Calculated properties

HgGaTeI in P3m1, No. 156, atomically thin sheet, layer count 2 | r2SCAN+D3(BJ) (remark: doubtful) | mean electron effective mass: 0.34 m_e
InAl5N4P2 in Cm, neutral Al vacancy (site 5 of 5), 36-atom cell, from the pure elements | hybrid DFT (HSE06) (remark: doubtful: it includes the strain energy of another functional's geometry) | formation energy: 3.24 eV
Sr$_2$MnNi$_3$Ge$_4$ in C222, No. 21 | optPBE-vdW | density of states within about 0.4 eV of the Fermi level: 0.631 states/eV per atom | spin polarisation near the Fermi level: 0.70 % | largest spin moment on one atom: 3.001 μB
ordered Cd$_{0.5}$Zn$_{0.5}$O in P$\bar{4}$m2, No. 115, Al$_{Zn}$ defect, on 1 of 8 sublattice sites | BEEF-vdW | substitution energy: -3.68 eV
YB$_4$ in P4/mbm, No. 127, Al$_{B}$ defect (site 1 of 3), on 1 of 32 sublattice sites | HSEsol | density of states within about 0.4 eV of the Fermi level: 0.103 states/eV per atom
FeIr$_5$ in Cm, No. 8 | DFT (r2SCAN) | net magnetic moment: 0.60 μB/atom
In3Ga5Se6S2 in Pm, Si substituting for Ga (site 4 of 5), 1 in 10 | HISS | theoretical widest gap near the Fermi level: 1.253 eV | theoretical gap between filled and empty levels: 0.000 eV
V$_3$Pd$_2$ in I4/mmm, No. 139 | DFT-PBEsol | density of states within about 0.4 eV of the Fermi level: 0.893 states/eV per atom
rhombohedral RbK4CuSb2 in R-3m, (11-20) surface, 11.8 Å film | DFT (r2SCAN) | electron affinity: 1.94 eV
TiO$_2$-B | hybrid DFT (HSE06) | theoretical widest gap near the Fermi level: 4.445 eV | theoretical gap between filled and empty levels: 4.445 eV; vs expt.: band gap = 3.0 eV (TiO2 (B), n-type)
KAsF$_6$ in C2/m, No. 12 | hybrid DFT (HSE06) | theoretical smallest direct gap: 8.359 eV
Y$_3$Ag$_2$Al in P$\bar{3}$m1, No. 164 | DFT-PBEsol | density of states within about 0.4 eV of the Fermi level: 0.826 states/eV per atom